Within GGA-PBEsol, the (110) surface of Mg4ZnIn5 (P4/mmm) (8.9 Å film) is found to have a work function of 4.0 eV.
Ga2Al3PSb2As2 (C2) was studied in HSE03, where its theoretical band gap equals 1.4 eV.
Within GGA-PBEsol, a (001) film of CrAl2 (~12 Å thick, outermost Al replaced by Mg) is found to have a work function of 4.0 eV.
Manganese on the cobalt site (Mn_Co) (next to 2 Si and 6 V) in VCoSi (R-3m) (12.5% Mn-doped) was studied in r²SCAN (remark: doubtful: the moment doesn't fit the electron count, so bands are partly filled on this k-mesh), where its theoretical gap between the highest occupied and lowest unoccupied levels equals 0.000 eV.
The (110) facet of Y5SnS4 (I4/m) (t_film = 12.5 Å) was studied in HSE12s (remark: doubtful: it includes the strain energy of another functional's geometry), where its surface energy equals 0.9 J m-2.
Within r²SCAN, Ga5N2As2Sb (Cm) is found to have a theoretical band gap of 0.0 eV.
The (100) facet of Pt7Ag5 (P2/m) (t_film = 5.9 Å) was studied in HSE12s (remark: doubtful: it includes the strain energy of another functional's geometry), where its surface energy equals 1.5 J m-2.
When GaSe (phase not stated) is measured, the electron affinity is 3.35 eV. A sheet of 4H-gallium(II) selenide (thickness 1 layer) was studied in HSE06@PBE, where its E_vac − E_CBM equals 3.3 eV.
BaScAgS2Se (Cmcm) was studied in HSE, where its theoretical band gap equals 2.0 eV.
Nitrogen on the carbon site (N_C) in TiTaC2 (I41/amd) (1 out of 16) was studied in HSEsol, where its electronic density of states near the Fermi level (within about 0.4 eV) equals 0.219 states/eV per atom.
Within r²SCAN, Cs substituting for Ba in BaMgLaRuO6 (I-4) (1 in 4) (remark: not the ground state) is found to have a total spin magnetic moment of the cell of 11 μ_B and a largest local magnetic moment (spin contribution) of 1.587 μ_B.
Within GGA-PBEsol, cadmium on the indium site (Cd_In) in PdAu4In2 (Cmmm) (1 out of 8) is found to have a substitution energy of 0.1 eV.